First-principles data

Task: estimate the PET-OMat-S (machine-learned potential) result for CsCl-type RhIn (space group Pm-3m) (-0.8% biaxial strain in the (110) plane).
Answer: energy relative to the unstrained cell 1.564 meV/atom and mean in-plane stress, positive in tension -1.880 GPa

Task: estimate the GW (G0W0 from r2SCAN) result for PCl<sub>2</sub>Br (space group P1, no. 1) (cell parameters taken from AsCl<sub>2</sub>Br).
Answer: computed smallest direct gap 4.542 eV

Task: estimate the r²SCAN result for B3 MgTe (+4.5% [001]/[110] shear strain).
Answer: energy relative to the unstrained cell 4.109 meV/atom and shear stress 0.866 GPa

Q: What does r²SCAN give for Ge5Si3 (space group P-4m2) (remark: without LO-TO splitting)?
A: The top optical phonon is 475 cm-1.

Q: What does PBEsol give for ZrBaO<sub>3</sub> (space group R-3, no. 148)?
A: The lowest optical phonon at the zone centre (negative if imaginary) is 103.9 cm⁻¹, the mean electronic relative permittivity is 4.284, the long-wavelength refractive index (mean over directions) is 2.070 and the birefringence (extraordinary less ordinary index) is -0.081.
As measured, ZrBaO3 (Pm-3m) has an electronic permittivity of 4.

Q: What does LDA give for K2PtSeS (space group C2/c)?
A: The energy of formation is -1.00 eV/atom.

Q: What does HSE06 give for Na<sub>2</sub>KP (space group Pmmn, no. 59)?
A: The computed band gap is 0.86 eV.

Q: What does optB88-vdW give for ordered In<sub>0.75</sub>Ga<sub>0.25</sub>Se<sub>0.5</sub>S<sub>0.5</sub> (space group R3m, no. 160) (uniaxially strained by +3% along [11-20])?
A: The energy relative to the unstrained cell is 4.416 meV/atom and the uniaxial stress, positive in tension is 1.659 GPa.

Task: estimate the PBEsol result for ordered Ir<sub>3</sub>Si<sub>0.5</sub>Ge<sub>0.5</sub> (space group I-42m, no. 121) (uniaxially strained by +1.5% along [001]).
Answer: lowest optical phonon at the zone centre (negative if imaginary) 66.29 cm⁻¹

Q: What does HSE06 give for Mn2CdHgS3Se (space group Pm) (on the lattice of Zn2CdHgS3Se)?
A: The lowest optical phonon at the zone centre (negative if imaginary) is 21.48 cm⁻¹.

Task: estimate the MS-PBEl result for TaTi3Au2 (space group Amm2).
Answer: volume 17.0 Å³/atom

Task: estimate the r²SCAN result for Sn<sub>2</sub>CuBeAs<sub>4</sub> (space group I-42m, no. 121).
Answer: lowest optical phonon at the zone centre (negative if imaginary) 75.57 cm⁻¹